Compound; Space group; System; Method; Remark; Result
MgS; F-43m; N on S's site; r²SCAN with HSE06 band edges; further charges may be stable; "zero-phonon transition energy for electron capture by the q = 0 defect 3.11 eV; Franck–Condon shift for electron capture at charge 0 0.91 eV; average phonon energy ⟨ħω⟩ for electron trapping at a defect of charge 0 42 meV; lower bound on the HR factor for electron capture at charge 0 21.3; classical barrier for nonradiative electron capture in the 0 charge state 1.34 eV; peak emission energy Eem for electron capture at charge 0 (if radiative) 2.21 eV"
C40 WAl2(11-21) slab; -; WAl2 termination above WAl2 and WAl2; r2SCAN meta-GGA; -; W surface-atom displacement along the outward normal, referenced to the slab center -0.36 angstrom
scheelite-type SrZnF4; -; point defect S_F; r²SCAN with HSE06 band edges; further charges may be stable; "E(+/3+) - E_VBM 2.80 eV; E_CBM - E(+/3+) 4.80 eV; E(0/+) - E_VBM 3.20 eV; E_CBM - E(0/+) 4.40 eV; E(-/0) - E_VBM 3.73 eV; E_CBM - E(-/0) 3.87 eV"
Ca0.369Ba0.631O; Fm-3m; randomly mixed alloy; r2SCAN meta-GGA; -; "mean separation between nearest-neighbor barium and oxygen atoms 2.73 angstrom; mean separation between nearest-neighbor calcium and oxygen atoms 2.54 angstrom"